Formula  Symmetry  Case  Theory  Calculated gap between filled and empty levels [eV]  Net spin moment of the cell [μB]  Largest spin moment on one atom [μB]
Br3CsIn  P-1  selenium substitutional on bromine (SeBr) (site 1 of 3), site fraction 1/18  HSE06  1.278  1  0.331